DFT results

| Formula | Symmetry | Case | Functional | Result |
|---|---|---|---|---|
| tetragonal Ba10ThTe24 | P422, no. 89 | - | r²SCAN+rVV10 | calculated Kane energy at the minimum direct band gap 0.00 eV |
| monoclinic HfB2O5 | P21/c, no. 14 | - | HSE | magnetic moment 0.0 μB/atom |
| BaRu3As2 | P6/mmm | no spin | r²SCAN | D_calc 8.91 g/cm^3; atomization energy per atom 4.77 eV/atom; density of states at the Fermi level 0.543 per eV per atom |
| Ti2NbRe | F-43m | - | r²SCAN | atomic volume 16 Å³ per atom |